Crystal  Space group  Case  Method  Remark  Result
MgW  Cmmm  -3% biaxial strain in the (010) plane, other dimensions held  WC  -  calculated E<sub>gap</sub> 0.00 eV
Hf<sub>2</sub>Ta<sub>3</sub>Nb<sub>2</sub>C<sub>7</sub>  I4mm  -1% biaxial strain in the (001) plane  DFT (PBEsol)  -  near-Fermi-level density of states (DOS, window half-width ≈ 0.4 eV) 0.287 states/eV per atom; E<sub>strain</sub> 5.746 meV per atom; ⟨σ<sub>∥</sub>⟩ (tension positive) -8.301 GPa
Ti<sub>3</sub>V<sub>3</sub>Al<sub>2</sub>C<sub>4</sub>  P3m1  -  r2SCAN meta-GGA  -  ΔH<sub>f</sub> -0.78 eV atom⁻¹
B2 RuAl  Pm-3m  at 6 GPa  SCAN  without LO-TO splitting  ω<sub>max</sub>(Γ) 354 1/cm